Calculated properties

Calculations on the reaction O-H* + SiH3Me → O-SiH2Me* + H2 (SiH3Me = methylsilane) on a-SiO₂ with an OH site density of 4.1 sites/nm² (1.45 nm² cell, gas at 10 Pa) with transition-state theory on rev-vdW-DF2//r²SCAN+rVV10 (remark: this method missed its lab check on sticking probabilities; one patch of a glass that a learned potential made; the slab has a lower form) yield a base-10 logarithm of the per-site net rate in s⁻¹ at 150 °C, assuming no competing reactions of -11.1, a base-10 logarithm of the per-site net rate in s⁻¹ at 250 °C, assuming no competing reactions of -8.9, a base-10 logarithm of the per-site net rate in s⁻¹ at 350 °C, assuming no competing reactions of -7.5 and a base-10 logarithm of the per-site net rate in s⁻¹ at 450 °C, assuming no competing reactions of -6.4.